Simulation summary

We ran PET-OMat-S (machine-learned potential) on a two-dimensional (2D) nanosheet of TaWMo2Se8 and found that its mixing enthalpy ΔH_mix with respect to TaMoSe4 and WMoSe4 in the same 2D structure is -8.645 meV/atom.